First-principles data

We ran HSE12 on AlInCu2Te4 (space group I-4) and found that its hole effective mass (harmonic mean over directions) is 0.255 m_e, its shear modulus (VRH average) is 23.72 GPa, its polycrystalline Young's modulus (Hill) is 61.40 GPa, its c11 is 69.93 GPa, its c12 is 38.75 GPa and its c13 is 39.84 GPa.
We ran AM05 on Zn2Ca2Sb2O (space group P63/mmc) and found that its hole effective mass (harmonic mean over directions) is 0.145 m_e.
We ran DFT-r2SCAN on TiGa2CaO6 (space group R3) (remark: doubtful) and found that its hole effective mass (harmonic mean over directions) is 3.017 m_e.
We ran DFT-PBEsol on AlLuIn2Se5S (space group P1) and found that its hole effective mass (harmonic mean over directions) is 0.714 m_e, its shear modulus (VRH average) is 26.58 GPa, its polycrystalline Young's modulus (Hill) is 70.78 GPa, its highest zone-center phonon frequency of the computed cell is 311.8 cm-1, its excess enthalpy over a mechanical mixture of R3 In2LuAlS6 and R3 In2LuAlSe6 is 0.165 meV/atom and its Poisson's ratio (Hill) is 0.331.